DFT results

Task: estimate the optB88-vdW//rev-vdW-DF2 result for CFCOH/Cu(111) (remark: the same calculation in rev-vdW-DF2 missed its lab check on binding energies).
Answer: harmonic free energy of adsorption at 10 Pa (200 °C) -1.24 eV, harmonic free energy of adsorption at 10 Pa (300 °C) -0.96 eV and harmonic free energy of adsorption at 10 Pa (400 °C) -0.68 eV

Q: What does LAK on r2SCAN+rVV10 geometries give for 2H-phase WS2 (P63/mmc) with 4.17% V-for-W substitution (dopant concentration 7.7×10²⁰ cm⁻³) (layered crystal in bulk form, neutral dopant superlattice, r2SCAN+rVV10 cell parameters of the undoped host, SOC excluded) (remark: not checked against measurements)?
A: The Fermi level below the valence band edge is 0.402 eV and the Fermi level below the conduction band edge is 1.534 eV.

Q: What does r2SCAN-D4//ωB97X-D3(BJ) give for the gas-phase dissociative ionization e⁻ + ZnH(SMe) → Zn(SMe)⁺ + H + 2 e⁻ (remark: not checked against measurements)?
A: The thermochemical threshold energy at 0 K is 11.15 eV.

Q: What does HSE06+rVV10 on r2SCAN+rVV10 geometries give for one Pb atom on free-standing monolayer graphene with a V2 defect singly H-terminated at all 4 rim sites (remark: the same calculation in r2SCAN+rVV10 missed its lab check)?
A: The binding energy (at its deepest site, against the free atom, positive if bound) is 1.08 eV, the energy relative to the free atom (at the transition state for passing through) is 2.95 eV, the energy relative to an adatom on the pristine sheet (at its deepest site) is -0.62 eV and the energy relative to an adatom on the pristine sheet (at the transition state for passing through) is 3.41 eV.

Task: estimate the r2SCAN ΔSCF on r2SCAN+rVV10 geometries result for a C atom (in C11H22HfN3; bonded to 3 H and N; one of 6 alike) of reacted HfCp(NMe2)3 (split into C11H22HfN3 (on Al and Ru) and H (on Ru)) on clean RuAl(110) slab (areal coverage of 1.00 per square nanometer) (remark: its lab check passed, but had no case like this; other products may be lower).
Answer: core-level C 1s binding energy (from the Fermi level, calibrated to one measured line) 285.22 eV

Task: estimate the rev-vdW-DF2//r2SCAN+rVV10 result for the etch step (*Si)GeCl3 + Cl(g) → *Si• + GeCl4(g) (Cl• breaking the last Ge-Si back bond, from the Ge side) on (111) surface of silicon with one H atop every top-layer Si atom (lateral cell area of 1.15 nm²) (remark: r2SCAN+rVV10 missed its lab check on barriers; semilocal DFT tends to lower or remove radicals' barriers; the saddle covers only a later part of the step; without the halogen atom's spin-orbit coupling).
Answer: transition-state energy (relative to the separated reactants) -0.82 eV

Task: estimate the DFT-HSE06 result for ZrO2 in the polar orthorhombic phase (space group Pca2_1, No. 29) with uncompensated V_O on 3.12% of O sites (Zr32O62 supercell, zero stress) (remark: not checked against measurements).
Answer: Hill bulk modulus 203 GPa and Hill shear modulus 107 GPa

Q: What does DFT-r2SCAN give for polar orthorhombic (space group No. 29) ZrO2 co-substituted with Al (12.5% of cation sites) and Si (6.25% of cation sites) plus compensating O-site vacancies (3.12% of O sites) (zero external stress, one Zr26Al4Si2O62 SQS supercell, one domain, index 1 for the long axis and 3 for the polar axis, pointing along P relative to fluorite) (remark: not checked against measurements; the polar phase is strongly distorted; uncertain, as one strain is very soft)?
A: The piezoelectric constant d33 is -2.2 pm/V, the piezoelectric constant d31 is -0.4 pm/V, the piezoelectric constant d32 is -4.2 pm/V, the piezoelectric constant d15 is -31.8 pm/V and the piezoelectric constant d24 is 19.2 pm/V.

Task: estimate the RPBE//rev-vdW-DF2 result for the reaction CH2CCH* → CH2* + CHC* on Si-terminated MnP-type RhSi(011) (axes b < a < c).
Answer: activation barrier from the adsorbed reactant 1.51 eV

Q: What does HSE06 + Boltzmann transport with a constant mean free path give for the sodium calcium tantalum oxide Na2Ca2Ta3O10 (#139) (at the r2SCAN equilibrium geometry) (remark: not checked against measurements)?
A: The transverse orbital magnetoresistance Δρ/ρ (averaged over three axes, with field times mean free path at 100 T nm) is 1.2 %, the transverse orbital magnetoresistance Δρ/ρ (averaged over three axes, with field times mean free path at 1000 T nm) is 69 %, the longitudinal orbital magnetoresistance Δρ/ρ (averaged over three axes, with field times mean free path at 100 T nm) is 1.2 % and the longitudinal orbital magnetoresistance Δρ/ρ (averaged over three axes, with field times mean free path at 1000 T nm) is 13 %.

Task: estimate the r2SCAN+rVV10 result for a cell of 16 MgO formula units in the NaCl structure with 12 Be substituting for Mg (most stable configuration found, fully relaxed cell, I4132 symmetry) (remark: not checked against measurements; the rock-salt cell is probably only metastable; the structure is a saddle, not a minimum).
Answer: share of O in the valence band edge 0.99, share of O in the conduction band edge 0.48, share of Be in the conduction band edge 0.41 and share of Mg in the conduction band edge 0.11

Task: estimate the DFT-HSE06 result for a vacancy of Hf next to interstitial H in HfZrO4 (Pc) (an ordered alloy, in its lowest form at each charge) (remark: not checked against measurements).
Answer: change in formation energy at a hydrostatic volume change of -1.5% (charge -3, Fermi level at the valence band top) 139 meV, change in formation energy at a hydrostatic volume change of +1.5% (charge -3, Fermi level at the valence band top) -142 meV, change in formation energy at -2% biaxial strain in the (001) plane (charge -3, Fermi level at the valence band top) 35 meV, change in formation energy at +2% biaxial strain in the (001) plane (charge -3, Fermi level at the valence band top) -178 meV, change in formation energy at -1% strain under uniaxial stress along [100] (charge -3, Fermi level at the valence band top) -34 meV and change in formation energy at +1% strain under uniaxial stress along [100] (charge -3, Fermi level at the valence band top) 22 meV